Computed values

## a single W adatom on W(110) with In in a quarter of its top layer
transition-state theory on r²SCAN+rVV10 results
remark: not checked against measurements; the adatom is metastable, as it's lower once it enters or rearranges the surface; the added element's arrangement is assumed; the prefactor is assumed, and may be tenfold off
Γex per path for adatom exchange with a surface atom at 25 °C: 9.6e-32 s⁻¹
Γex per path for adatom exchange with a surface atom at 100 °C: 6.1e-23 s⁻¹
Γex per path for adatom exchange with a surface atom at 250 °C: 6.6e-13 s⁻¹
Γex per path for adatom exchange with a surface atom at 400 °C: 2.4e-07 s⁻¹

## hydroxylated rutile SnO2(110), with 4.7 terminal OH and 4.7 bridging OH per nm², after adsorbing 4.7 HCl per nm², simulation cell with a 1.29 nm² cross-section parallel to the surface
RPBE//r²SCAN+rVV10 results
remark: sensitive to the slab's thickness
vacuum level offset between the modified and unmodified surfaces (modified minus unmodified), referenced to the bulk-like region of the slab: 0.67 eV

## interstitially incorporated Al in amorphous Ta40W35Si25, geometry-optimized from the largest cavities, site average
RPBE on r²SCAN geometries results
remark: not checked against measurements; a learned potential made the glass; the glass settled further at some sites
formation energy with μ_Al = E(bulk Al): 0.62 eV

## the gas-phase reaction Ti2Br8 → 2 TiBr4
r²SCAN-D4//PBE0-D3(BJ) results
remark: not checked against measurements
ΔHd at 298 K (dissociation): 8.9 kJ/mol

## electron-induced dipolar dissociation of gaseous CFClI into I⁻ and CFCl⁺
ωB97M-V//ωB97X-D3(BJ) results
remark: not checked against measurements
thermochemical onset at 0 K: 8.30 eV

## amorphous In-Ga-Zn oxide (In:Ga:Zn = 2:1:2), Zn atom (bonded to 4 O; 3.81 Å from the defect) at an O vacancy holding one H (charge -1; as H on metal; the missing O was bonded to 2 Ga and 1 Zn; nearest metals Zn at 1.7 Å, Ga at 1.8 Å, Ga at 2.6 Å, Zn at 2.9 Å and In at 3.2 Å)
DFT (r2SCAN) results
remark: such values missed their lab check; a learned potential made the glass; it may ionize in a larger cell; metals trap two of the electrons, and in HSE06 such forms are almost never as stable as charge +1; includes a lasting rearrangement of the glass
⁶⁷Zn NQCC (C_Q): -30.9 MHz
EFG tensor asymmetry: 0.61

## Mo3Si (Pm-3n, no. 223), off-center substitutional H at the Si site
RPBE + defect scattering theory results
remark: not checked against measurements
Δρ0/c in the dilute limit: 5.05 μΩ cm per at.%

## *BHN(C(CH3)(NCH3))(CH3) → *Me-amd + *BH over Ru(0001), Me-amd: N,N'-dimethylacetamidinate
optB88-vdW//rev-vdW-DF2 results
remark: the same calculation in rev-vdW-DF2 missed its lab check
activation barrier relative to the adsorbed reactant: 1.00 eV

## 2-atom Ru cluster on α-cristobalite SiO2(101) with 4.9 F per 100 Å², lowest-energy flat-lying configuration
r²SCAN+rVV10 results
shortest intracluster Ru–Ru distance: 2.10 Å
shortest bond length to surface F: 2.75 Å
net Bader charge of the cluster: 0.13 e
net Hirshfeld spin moment of the cluster: 4.0 Bohr magnetons
adhesion energy from a single-point free-cluster reference at the supported geometry (positive if bound): 0.49 eV

## the reaction N2H4* + I* → NH2NH* + HI* on N/Ti-terminated TiN(100)
harmonic transition-state theory on optB88-vdW//rev-vdW-DF2 results
remark: the same calculation in rev-vdW-DF2 missed its lab check on barriers
log10 of the reverse rate coefficient in s⁻¹ per surface site at 300 °C, for unit coverages of the reacting species: 13.0

## the bcc Mo(110) / 3 atomic planes of Ta-terminated rock-salt TaN(111) / hcp Ru(0001) junction, listed from the bottom up, matched at 10:9:12 surface cells, strained by up to 2.5%, each crystal's close-packed rows turned from the last one's by 0° then 29°
DFT (r2SCAN) results
remark: this method missed its lab check; an idealized interface
Wa(TaN on bottom Mo): 5.89 J/m²
interface work of adhesion, TaN/top Ru: 5.81 J/m²

## amorphous In-Zn-O with In:Zn = 1:1, Zn atom (bonded to 4 O at 1.90 to 2.03 Å), non-defective cell, melt-quench realization 2
r²SCAN with semicore states results
remark: such values missed their lab check; a learned potential made the glass
⁶⁷Zn NQCC (C_Q): 14.7 MHz

## the aqueous equilibrium [TaF4(OH)(H2O)] ⇌ [TaF4(OH)2]⁻ + H⁺
PBE0-D3(BJ)/SMD//B3LYP-D4 with 12 explicit outer waters results
remark: the same calculation in ωB97M-V/SMD missed its lab check; the method's mean absolute error on like measurements is 2.2 log units
acid dissociation exponent at 25 °C: 1.3

## fifth transition state in the aqueous cleavage of the Si-N bond of Si(NH2)(OH)2-NH2 (a cluster model of silicon nitride) by HF with H3O⁺, 3 further explicit waters, etchant at 1 mol/L, its parts already together, associative path; at this point: Si-N breaks and H transfer
ωB97M-V/SMD//B3LYP-D4 results
Wiberg bond order between the central Si and the leaving N: 0.08
charge of the central Si in Knizia's intrinsic atomic orbital scheme: 1.99 e
IAO atomic charge on the departing N atom: -0.86 e

## monoclinic HfO2 (P21/c), Au on Hf's site, charge 0, spin 1/2, about C1 symmetry, nucleus: Hf with 7 O at 2.04 to 2.25 Å, 3.49 Å from the atom with the most spin
hybrid DFT (HSE06) results
remark: this charge is never the stable one
site spin magnetisation (Voronoi-cell integration): -0.001 electrons
integrated d spin density inside the atomic PAW sphere: -0.001 electrons

## nitrogen at the coincidence-lattice interface of rhodium (111) with the (0001) face of β-phase Si3N4, Γ = 1/1.56 atoms/nm², 25:3 interface supercell, twisted by 30°, Si3N4 lattice strained 2% and 2%
DFT (r2SCAN) results
remark: not checked against measurements; an idealized interface, with no sites tried inside the Si3N4; the host has moments that may be an artifact; may not be fully relaxed; includes a transfer of charge that parted faces wouldn't have
free-surface segregation energy (interstitial, bulk Rh reference, solute on the Si3N4 fracture face, negative = binding): -0.12 eV

## WO3 (P21/c), interstitial F, with the pure elements as reservoirs
r²SCAN with HSE06 band edges results
remark: a lower state may be missing; not checked against measurements
energy of defect formation with the Fermi level at the gap centre: -0.37 eV
equilibrium charge state for a mid-gap Fermi level: 2 e

## CO adsorbed on Si/Ti-terminated C54-TiSi2(131) (axes a < b < c)
detailed balance with unit sticking on optB88-vdW//rev-vdW-DF2 results
remark: the same calculation in rev-vdW-DF2 missed its lab check on binding energies
log10 of the thermal desorption rate constant k_des in s⁻¹ at 200 °C: -2.1
log10 of the thermal desorption rate constant k_des in s⁻¹ at 300 °C: 1.1
log10 of the thermal desorption rate constant k_des in s⁻¹ at 400 °C: 3.4

## GaN(10-10), with one F on each top Ga and one H on each top N, etch step *GaF + *N + HF(g) + H2O(g) → *GaF-F + *N-H + H2O(g) (HF splitting its H-F bond over GaF and N, with H2O as the proton's relay), 0.99 nm² cell
ωB97M-V//r²SCAN+rVV10 results
remark: not checked against measurements
pre-reaction coadsorption energy of both molecules, negative when bound: -1.21 eV
energy of the separated products relative to the separated reactants: 0.27 eV
E(adsorbed products) − E(separated reactants): 0.94 eV

## substitutional Al at the Zr site 4.6 Å below the Si-terminated ZrSi2(021) surface, axes c < a < b
RPBE on rescaled rev-vdW-DF2 geometries results
remark: the same calculation in rev-vdW-DF2 missed its lab check on pure metals; metastable, as a structure with a displaced host atom lies lower
substitutional energy of Al at the Zr site (μ_Al and μ_Zr from the pure solids): 3.72 eV

## interface between two C11b MoSi2(110) slabs with an interlayer of 7.1 N atoms per nm², layers listed bottom to top, close-packed directions aligned
DFT (r2SCAN) results
remark: an idealized interface
Bader net charge per nm² of interface, N: -15.8 e/nm²

## the gas-phase dissociation ZrF4(SMe2) → ZrF4 + Me2S
r²SCAN-D4//ωB97X-D3(BJ) results
remark: not checked against measurements
ΔE_diss(0 K): 0.73 eV

## gaseous AlH2(NiPr2), name: (diisopropylamido)dihydridoaluminium
ωB97X-D3(BJ) results
stockholder (Hirshfeld) charge on Al: 0.47 e
Hirshfeld net atomic charge of each hydrogen atom bonded only to the central aluminum atom: -0.17 e
Hirshfeld charge on the diisopropylamido ligand: -0.14 e

## Si, Au hopping between interstitial positions, path: the lowest for long-range travel, charge +1
DFT-PBEsol results
activation barrier for hopping: 0.05 eV

## low-density non-crystalline InGaZnO4 (mass density 4.75 g/cm³), O atom (bonded to 1 In and 2 Zn; 2.23 Å from the defect) at an O vacancy holding one H (charge -1; as H on metal; the missing O was bonded to 1 Ga and 3 Zn; nearest metals Ga at 1.7 Å, Zn at 1.8 Å, Zn at 2.1 Å, Ga at 3.7 Å and In at 3.7 Å)
DFT (r2SCAN) results
remark: such values missed their lab check; a learned potential made the glass; it may ionize in a larger cell; metals trap two of the electrons, and in HSE06 such forms are almost never as stable as charge +1
¹⁷O quadrupole coupling constant (C_Q): -2.94 MHz
EFG tensor asymmetry: 0.80

## Al(C2H5)2Cl(a) → Al(C2H5)Cl(a) + C2H5(a), RhAl(110), Al/Rh termination
harmonic transition-state theory on optB88-vdW//rev-vdW-DF2 results
remark: the same calculation in rev-vdW-DF2 missed its lab check on barriers
decadic logarithm of the forward rate coefficient in s⁻¹ at 200 °C: 10.0
decadic logarithm of the forward rate coefficient in s⁻¹ at 300 °C: 10.6
decadic logarithm of the forward rate coefficient in s⁻¹ at 400 °C: 10.9
log10 of the reverse rate coefficient in s⁻¹ per surface site at 300 °C, for unit coverages of the reacting species: 7.9
log10 γ at 300 °C, γ = reaction probability per gas-surface collision: 0.0

## otherwise H-passivated Si(001)-2×1 surface, reaction AsH2C(CH3)3(g) → AsHC(CH3)3* + H* (dissociative adsorption) at the two atoms of one dimer (bare Ge and bare Ge), cell cross-section 2.36 nm² parallel to the surface
ωB97M-V//r²SCAN+rVV10 results
remark: r2SCAN+rVV10 missed its lab check on barriers
Ea from the adsorbed state: 0.95 eV
saddle-point energy relative to the separated reactants: -0.39 eV
Ea,rev: 1.92 eV

## borosilicate glass with an atomic ratio B:Si = 4:15 (modeled as Si30B8O72), reaction B-O + NH3 → B-NH2 + H-O of one molecule with one B-O bond, for one 1.37 Å B–O bond chosen for a low-energy transition state, attacked B bonded to 3 O, leaving O bonded to 1 B and 1 Si with a bond angle of 124°
r²SCAN on r²SCAN+rVV10 geometries results
remark: the same calculation in r2SCAN+rVV10 missed its lab check on reaction energies; the glass is a bond-switching model
reaction energy ΔE referenced to the isolated molecule and the bare glass, negative if favorable: -0.23 eV

## amorphous InGaZnO4 capped with amorphous HfO2, In atom (bonded to 6 O at 2.11 to 2.33 Å; 4.5 Å into the amorphous InGaZnO4 from the interface) in a stack
hybrid DFT (HSE06) results
remark: one small model of the interface
IAO-derived net atomic charge q(In) in the ground state: 1.24 e

## the gas-phase dissociative ionization e⁻ + SbMe2(SMe) → SbMe2⁺ + SMe + 2 e⁻
ωB97M-V//ωB97X-D3(BJ) results
remark: not checked against measurements
thermochemical onset at 0 K: 9.99 eV

## gaseous AlMe2(iPr), name: isopropyldimethylaluminium
PBE0-D3(BJ)//ωB97X-D3(BJ) results
vertical ionisation energy (VIE): 8.60 eV
adiabatic ionisation energy: 7.73 eV

## the reaction Rh(C2H4)(Cp)* → Rh(C2H4)* + (Cp)* on Rh(111)
harmonic transition-state theory on RPBE//rev-vdW-DF2 results
remark: DFT didn't follow the whole path
decadic logarithm of the forward rate coefficient in s⁻¹ at 200 °C: 12.4
decadic logarithm of the forward rate coefficient in s⁻¹ at 300 °C: 12.5
decadic logarithm of the forward rate coefficient in s⁻¹ at 400 °C: 12.6
log10 of the reverse rate coefficient in s⁻¹ per surface site at 300 °C, for unit coverages of the reacting species: 5.8